[PBE0-D3(BJ)//ωB97X-D3(BJ)] gas-phase reaction MoO2Br2 + Si(OH)(CH3)(OSiH3)2 → MoO(OSi(CH3)(OSiH3)2)(OH)Br2, second reactant: a molecular model of a silanol beside a methyl; surface modeled: a low-k organosilicate (remark: not checked against measurements; the new group bends back onto the metal, which a surface may not allow): enthalpy of reaction at 298 K = -30.5 kJ mol⁻¹
[r2SCAN-D4//ωB97X-D3(BJ)] metathesis reaction Al(CH3)2Cl + SiH2Cl2 → Al(CH3)Cl2 + SiH2ClCH3 in the gas phase (remark: not checked against measurements): enthalpy of reaction at 298 K = -70.7 kJ mol⁻¹
[ωB97M(2)//PBE0-D3(BJ)] the gas-phase reaction ScMe3 + H2O → ScMe2(OH) + CH4 (remark: not checked against measurements): reaction enthalpy at 298 K = -205.2 kJ mol⁻¹
[ωB97M-V//PBE0-D3(BJ)] gas-phase reaction Zn(NHtBu)2 → Zn(NH2)(NHtBu) + Me2C=CH2 (remark: not checked against measurements): reaction enthalpy at 298 K = 61.9 kJ mol⁻¹, Gibbs free energy change of the reaction at 298 K and 1 bar = 4 kJ mol⁻¹, Gibbs free energy change of the reaction at 500 K and 1 bar = -39 kJ mol⁻¹, Gibbs free energy change of the reaction at 700 K and 1 bar = -81 kJ mol⁻¹
[CCSD(T)//PBE0-D3(BJ)] the gas-phase reaction InCl2(NHMe) → InHCl2 + HN=CH2 (remark: not checked against measurements): reaction enthalpy at 298 K = 105.2 kJ mol⁻¹
[ωB97M-V//ωB97X-D3(BJ)] metathesis reaction CrO2Cl2 + Al(CH3)3 → CrO2(CH3)Cl + Al(CH3)2Cl in the gas phase (remark: not checked against measurements; a species has a lower, rearranged form): enthalpy of reaction at 298 K = -99.0 kJ mol⁻¹, Gibbs free energy change for the reaction at 100 °C and 1 bar = -102.7 kJ mol⁻¹, Gibbs free energy change for the reaction at 200 °C and 1 bar = -104.1 kJ mol⁻¹, Gibbs free energy change for the reaction at 300 °C and 1 bar = -105.5 kJ mol⁻¹, Gibbs free energy change for the reaction at 400 °C and 1 bar = -106.9 kJ mol⁻¹
[r2SCAN-D4//ωB97X-D3(BJ)] the gas-phase reaction CH3CH2SH + cyclo[OSiH2OSiH2] → CH3CH2SSiH2OSiH2OH, second reactant: a molecular model of a siloxane ring of two Si; surface modeled: silica (remark: not checked against measurements): enthalpy of reaction at 298 K = -87.5 kJ mol⁻¹
[PW6B95-D3(BJ)//ωB97X-D3(BJ)] the gas-phase ligand exchange Mo(N(CH3)2)4 + SiH2Cl2 → Mo(N(CH3)2)3Cl + SiH2ClN(CH3)2 (remark: not checked against measurements): enthalpy of reaction at 298 K = -46.8 kJ mol⁻¹
[ωB97M-V//ωB97X-D3(BJ)] gas-phase abstraction Ru(Me-amd)2(CO)2 + H → Ru(CH3NC(CH3)NCH2)(Me-amd)(CO)2 + H2, Me-amd: N,N'-dimethylacetamidinate (remark: this method missed its lab check on transition metals' reaction enthalpies): enthalpy of reaction at 298 K = -77.4 kJ mol⁻¹, Gibbs free energy change for the reaction at 100 °C and 1 bar = -79.4 kJ mol⁻¹, Gibbs free energy change for the reaction at 200 °C and 1 bar = -81.1 kJ mol⁻¹, Gibbs free energy change for the reaction at 300 °C and 1 bar = -83.1 kJ mol⁻¹, Gibbs free energy change for the reaction at 400 °C and 1 bar = -85.3 kJ mol⁻¹
[r2SCAN-D4//PBE0-D3(BJ)] the gas-phase reaction cyclo[C(CH3)CH2CH2CH2CH] → cyclo[C(CH3)CHCH2CHCH] + H2 (remark: not checked against measurements): reaction enthalpy at 298 K = 100.5 kJ mol⁻¹
[optB88-vdW//PBE0-D3(BJ)] gas-phase reaction Al(CH3O)Cl2 → Al(CH3O)Cl + Cl (remark: not checked against measurements): reaction enthalpy at 298 K = 465.3 kJ mol⁻¹
[ωB97M(2)//PBE0-D3(BJ)] gas-phase reaction RhCl3 → RhCl2 + Cl (remark: not checked against measurements; a ground state's spin is unsure): reaction enthalpy at 298 K = 212.4 kJ mol⁻¹
[ωB97M(2)//PBE0-D3(BJ)] gas-phase reaction MoI4 + SiH4 → MoHI3 + SiH3I (remark: not checked against measurements): reaction enthalpy at 298 K = 71.1 kJ mol⁻¹
[ωB97M-V//ωB97X-D3(BJ) (ωB97X-V for some structures)] gas-phase reaction MoOF4 + Si(NH2)4 → MoO(NHSi(NH2)3)F3 + HF, second reactant: a molecular model of an amino group; surface modeled: silicon nitride (remark: not checked against measurements; the new group bends back onto the metal, which a surface may not allow): enthalpy of reaction at 298 K = -17.3 kJ mol⁻¹, Gibbs free energy change for the reaction at 100 °C and 1 bar = -8.8 kJ mol⁻¹, Gibbs free energy change for the reaction at 200 °C and 1 bar = -6.2 kJ mol⁻¹, Gibbs free energy change for the reaction at 300 °C and 1 bar = -3.6 kJ mol⁻¹, Gibbs free energy change for the reaction at 400 °C and 1 bar = -1.1 kJ mol⁻¹
[r2SCAN-D4//PBE0-D3(BJ)] the gas-phase reaction AlH2(CH3CH(CH3)O) → AlH3 + CH3C(CH3)O (remark: the same calculation in ωB97M-V missed its lab check): reaction enthalpy at 298 K = 188.0 kJ mol⁻¹
[r2SCAN-D4//ωB97X-D3(BJ)] gas-phase reaction of MoBr4 with SiH4 giving the oxidative-addition product MoH(SiH3)Br4 (remark: the same calculation in ωB97M-V missed its lab check on transition metals' reaction enthalpies; a species has a lower, rearranged form): enthalpy of reaction at 298 K = 112.9 kJ mol⁻¹
[PBE0-D3(BJ)] gas-phase reaction InH2(nPr) → InH + C3H8 (remark: not checked against measurements): reaction enthalpy at 298 K = -23.8 kJ mol⁻¹, ΔrS(298 K, 1 bar) = 119 J/(mol K)
[CCSD(T)//PBE0-D3(BJ)] gas-phase reaction Rh2Cl2(PF3)4 → Rh2Cl2(PF3)3 + PF3 (remark: not checked against measurements): reaction enthalpy at 298 K = 217.0 kJ mol⁻¹
[PW6B95-D3(BJ)//ωB97X-D3(BJ)] bimolecular gas-phase abstraction step SiCl3 + PtCl2(CO)2 → SiCl4 + PtCl(CO)2 (remark: the same calculation in ωB97M-V missed its lab check on transition metals' reaction enthalpies; strong spin-orbit coupling is left out): enthalpy of reaction at 298 K = -131.0 kJ mol⁻¹
[CCSD(T)//ωB97X-D3(BJ)] metathesis reaction AlH(CH3)2 + Zn(C2H5)2 → Al(C2H5)(CH3)2 + ZnH(C2H5) in the gas phase (remark: not checked against measurements): enthalpy of reaction at 298 K = -9.5 kJ mol⁻¹
[ωB97M-V//PBE0-D3(BJ)] gas-phase reaction SbH2I → SbH + HI (remark: not checked against measurements): reaction enthalpy at 298 K = 169.9 kJ mol⁻¹, Gibbs free energy change of the reaction at 298 K and 1 bar = 134 kJ mol⁻¹, Gibbs free energy change of the reaction at 500 K and 1 bar = 110 kJ mol⁻¹, Gibbs free energy change of the reaction at 700 K and 1 bar = 85 kJ mol⁻¹
[CCSD(T)//PBE0-D3(BJ)] gas-phase reaction TeH(vinyl) → TeH2 + C2H2 (remark: not checked against measurements): reaction enthalpy at 298 K = 133.8 kJ mol⁻¹
[ωB97M-V//PBE0-D3(BJ)] gas-phase reaction Al(N(CH3)2)Cl2 → AlHCl2 + CH3NCH2 (remark: not checked against measurements): reaction enthalpy at 298 K = 183.6 kJ mol⁻¹
[optB88-vdW//PBE0-D3(BJ)] gas-phase reaction NbH3Cp2 → NbH2(cyclo[CCHCHCHCH])Cp + H2 (remark: not checked against measurements): reaction enthalpy at 298 K = 231.3 kJ mol⁻¹